layered hexagonal (held flat) Al0.75Sc0.25N with Zn on 2.08% of the cation sites and Si on 2.08% of the cation sites (stress-free, one quasi-random Al34Sc12SiZnN48 cell) was studied in DFT-LDA (remark: not checked against measurements), where its ΔE vs. wurtzite (B4) equals 76.2 meV per formula unit.
Within r2SCAN meta-GGA, an interstitial H atom in CuAu-I ordered In0.5Ga0.5As (P-4m2, #115) (In and Ga in alternate (001) planes (the real alloy is mostly random), charge +1) is found to have a Bader charge of one As atom 1.5 Å from the defect center of -0.26 e, a Bader charge of one Ga atom 2.0 Å from the defect center of 0.66 e, a Bader charge of one Ga atom 3.1 Å from the defect center of 0.68 e, a mean Bader charge per atom for 2 As atoms lying 3.2 Å from the defect center of -0.68 e, a Bader charge of one In atom 3.3 Å from the defect center of 0.70 e and a Bader charge of one In atom 3.4 Å from the defect center of 0.70 e.
Within rev-vdW-DF2, the decomposition of adsorbed Rh(acac)(CO) to adsorbed Rh(CO) and adsorbed acetylacetonate on the (111) surface of rhodium (acac: acetylacetonate) (remark: this method missed its lab check) is found to have an activation barrier relative to the adsorbed reactant of 0.98 eV.
gaseous BH2 (name: boron dihydride) was studied in binary-encounter-Bethe (BEB) theory on Hartree-Fock orbitals with an ωB97M-V threshold (remark: not checked against measurements), where its ionization rate constant Kiz for Maxwellian electrons at Te = 2 eV equals 1.6e-16 m³/s, its ionization rate constant Kiz for Maxwellian electrons at Te = 3 eV equals 1e-15 m³/s, its ionization rate constant Kiz for Maxwellian electrons at Te = 5 eV equals 5.5e-15 m³/s and its ionization rate constant Kiz for Maxwellian electrons at Te = 10 eV equals 2.5e-14 m³/s.
Si-alloyed polar Pca2₁ Hf0.5Zr0.5O2 with Si on 6.25% of cation sites ((001) film at -2% biaxial strain, one quasi-random Hf15Zr15Si2O64 cell, uniform polarization reversal through the tetragonal structure) was studied in r2SCAN meta-GGA (remark: not checked against measurements), where its ΔEsw (switching barrier) equals 38.9 meV per formula unit, its reaction energy of polarization switching, E_final − E_initial, without dopant rearrangement equals 7.1 meV per formula unit and its spontaneous polarisation along c, taken as half the switched charge equals 48.1 μC cm⁻².
Within r²SCAN+rVV10, NH3 adsorbed on hydroxylated rutile SnO2(110), with 4.7 terminal OH and 4.7 bridging OH per nm² (coverage 0.78 per nm², reacted: NH4 (with H from the surface, unbound)) (remark: not checked against measurements; depends on the slab's thickness; other products may be lower) is found to have an adsorption energy of the reacted state relative to the gas-phase molecule (negative if exothermic) of -0.68 eV.
Y5Ge3C (P6_3/mcm, #193) (r2SCAN structure) was studied in DFT (PBEsol), where its average Fermi velocity equals 2.16 ×10⁵ m/s.
Within rev-vdW-DF2, the surface reaction TiCl_ad → Ti_ad + Cl_ad on the Al termination of γ-TiAl(110) (remark: this method puts whole depositions too far uphill) is found to have a ΔE_rxn (species adsorbed separately) of 0.88 eV.
NH2 on the (0001) surface of ruthenium precovered with 11.8 oxygen atoms per nm² (1.02 nm² cell) was studied in rev-vdW-DF2, where its shortest N-Ru distance (adsorbate N, surface Ru) equals 2.07 Å and its length of the longest N-H bond within the adsorbed species equals 1.03 Å.
gaseous TaCl5(thf) (name: pentachloro(tetrahydrofuran)tantalum) was studied in ωB97M-V//ωB97X-D3(BJ) (remark: not checked against measurements), where its first adiabatic ionization energy equals 9.48 eV, its EA (vertical) equals 2.05 eV, its adiabatic EA equals 2.37 eV and its E(neutral) − E(anion) at the anion's equilibrium geometry equals 2.63 eV.
YCuIn (P-62m, #189) (r2SCAN structure) was studied in r2SCAN meta-GGA, where its ρλ along the a axis at constant λ equals 37.8 ×10⁻¹⁶ Ω m², its c-axis ρ₀λ figure of merit in the constant-mean-free-path approximation equals 9.86 ×10⁻¹⁶ Ω m² and its ρλ product (constant mean free path, from the direction-averaged conductivity) equals 19.4 ×10⁻¹⁶ Ω m².
the transition state of the gas-phase protolysis TaI5 + HCl → TaClI4 + HI (singlet path) was studied in ωB97X-D3(BJ), where its forming H–I bond length equals 1.82 Å and its Mayer bond index for the forming H-I bond equals 0.55.
the Cr(111)/w-Al0.75Sc0.25N(0001)/Cr(111) capacitor in short circuit (8 cation planes thick, ordered alloy with zigzag chains of the rarer cation, bcc Cr strained to fit the film, abrupt single-domain model, planes counted from the interface that the polarization points away from) was studied in r²SCAN+rVV10 (remark: not checked against measurements; the electrode is strained by up to 7.1%; an electrode reconstructed), where its average cation Bader charge in cation layer 7 equals 2.26 e and its average cation Bader charge in cation layer 8 equals 2.07 e.
the aqueous cleavage of the Si-O bond of Si(OH)-O at a bridgehead of the cage Si(OSiH2O)3SiH (a cluster model of SiO2) by HF2⁻ (3 further explicit waters, etchant at 1 mol/L, associative path) was studied in r²SCAN-D4/SMD//B3LYP-D4 (remark: this method missed its lab check), where its largest free energy barrier at 25 °C measured from the reactants or any preceding minimum equals 39.3 kJ mol⁻¹ and its log10 k (Eyring, per bond, k in s⁻¹, 25 °C, 1 M etchant) equals 5.9.
The reaction O-H* + Ru(dmbd)(CO)3 → O-Ru(CO)3(dmbd·H)* (Ru(dmbd)(CO)3 = tricarbonyl(2,3-dimethylbutadiene)ruthenium) at a full inhibitor layer of acetic acid (bound by AcOH + OH* → C2H3O2* + H2O; 3.4 per nm²), less one molecule per cell, on amorphous SiO2 with 4.1 OH per nm² (1.45 nm² cell, gas at 10 Pa) was studied in transition-state theory on HSE06-D3(BJ)//r²SCAN+rVV10 (remark: not checked against measurements; one patch of a glass that a learned potential made; the product can fall back, so it assumes a further step that takes 1 s; the slab has a lower form; with estimated vibrations), where its lg(r_net / s⁻¹) per site, competing pathways excluded, T = 150 °C equals -11.0, its lg(r_net / s⁻¹) per site, competing pathways excluded, T = 250 °C equals -11.7 and its lg(r_net / s⁻¹) per site, competing pathways excluded, T = 350 °C equals -12.2.
Within DFT (PBEsol), TiO2 in the rutile structure with Si occupying 1 of the Ti sites in 8 formula units ((110) film clamped to the lattice of RuO2, space group P1, the ideal rutile cell's axes a ≤ b, single domain at 0 K and fixed strain) (remark: the same calculation in r2SCAN+rVV10 missed its lab check; for one orientation of the dopants; seems to include a switch that may be irreversible; the cell is polar, so this may be a frozen ferroelectric's response; undoped rutile TiO2 comes out much too soft) is found to have a large-signal εr (E ⊥ film plane, ±1 MV/cm) of 132, a through-thickness polarization induced by a 1 MV/cm field (polarity with the weaker response) of 6.54 μC cm⁻² and a dielectric energy storage density under 1 MV/cm perpendicular to the film for the stiffer field sign of 3.03 J/cm³.
Within LAK + Boltzmann transport with a constant mean free path, Mo3NiB3 (Cmcm) (r2SCAN structure, axes a < b < c) (remark: the same calculation in r2SCAN missed its lab check) is found to have a Hall carrier density at 295 K from the absolute value of the average Hall coefficient of 2.39 ×10²² cm⁻³ and a Hall mobility at 295 K normalized to a 1 nm mean free path of 1.81 cm²/(V s).
Ta-doped β-Ga2O3 (C2/m, 2.5% of Ga sites substituted, 9.5×10²⁰ cm⁻³) (periodic array of neutral dopants, site beside 6 O, at the undoped r2SCAN lattice, no spin-orbit coupling) was studied in TASK on r²SCAN geometries (remark: the same calculation in HSE06 missed its lab check), where its calculated change in Eg with doping (host-like valence edge to host-like conduction edge) equals 0.054 eV.
the intrinsic stacking fault on (111) in a random fcc Cu0.917Pd0.083 alloy (without segregation) was studied in PBEsol on r²SCAN geometries (remark: the same calculation in r2SCAN missed its lab check), where its SFE equals 60.8 mJ/m².
Within r²SCAN+rVV10, Nb on Ag(110) in pseudomorphic registry is found to have an εxx = εyy relative to fcc (110) at equal atomic volume (positive = tension) of -1.8 %.
Within r2SCAN meta-GGA, the F–F complex (F_i–F_C) in 4H-silicon carbide (4H polytype, charge +2, on the C site with 4 Si at 1.89 Å) (remark: such values missed their lab check) is found to have an initial-state C 1s BE shift vs. the perfect crystal (avg. of 4 atoms, 3.0 Å from defect center) of 1.22 eV, a C 1s initial-state CLS (binding-energy scale, perfect-crystal reference) of one atom at a distance of 3.1 Å from the defect centre of 0.72 eV, a C 1s BE(defective) − BE(pristine), initial state only, 6-atom mean for the lower-valued of 2 kinds of site at 3.2 Å from the defect centre of 0.72 eV and a C 1s BE(defective) − BE(pristine), initial state only, single atom, higher-valued of 2 kinds of site at 3.2 Å from the defect centre of 0.76 eV.
Within dielectric-dependent range-separated hybrid r²SCAN, Se substituting for Zr in free-standing monolayer 1T-ZrSe2 (remark: one charge is never the lowest in HSE06 (negative U); such values missed their lab check) is found to have a (0/-1) acceptor level above the valence band of 1.68 eV, a (0/-1) acceptor level below the conduction band of 0.15 eV, an ε(0/-1) vs. vacuum of -4.82 eV, a (-1/-2) double acceptor level above the valence band of 1.41 eV, a (-1/-2) double acceptor level below the conduction band of 0.41 eV and an ε(-1/-2) vs. vacuum of -5.08 eV.
an isolated pair of neutral Ar and Kr atoms (lowest electronic state found, positive if the Kr end is positive) was studied in scalar-relativistic r²SCAN, where its electric dipole moment μ(r = 3 Å) equals -0.07 D, its electric dipole moment μ(r = 3.25 Å) equals -0.03 D and its electric dipole moment μ(r = 3.5 Å) equals -0.02 D.
Within HSE06 hybrid DFT, the N–N complex (N_O–N_O) in bixbyite indium(III) oxide (charge +1, spin 1/2, about C2 symmetry, nucleus: O with 4 In at 2.13 to 2.24 Å, 2.77 Å from the atom with the most spin, mean of 2 alike) is found to have a PAW-sphere p spin population of the atom of 0.021 electrons.